Calculated properties

r²SCAN run on gallium zinc oxide (amorphous, 1 Ga per 1 Zn), O atom (bonded to 2 Ga and 2 Zn; to 2 Ga and 1 Zn without the defect; 2.96 Å from the defect) at an O vacancy (charge 0; the missing O was bonded to 2 Ga and 1 Zn; nearest metals Ga at 1.6 Å, Zn at 1.7 Å, Ga at 2.8 Å, Zn at 3.0 Å and Ga at 3.2 Å) (remark: such values missed their lab check; a learned potential made the glass) finished: nuclear quadrupole coupling constant C_Q of ¹⁷O = 5.31 MHz, asymmetry parameter η of the electric field gradient tensor = 0.24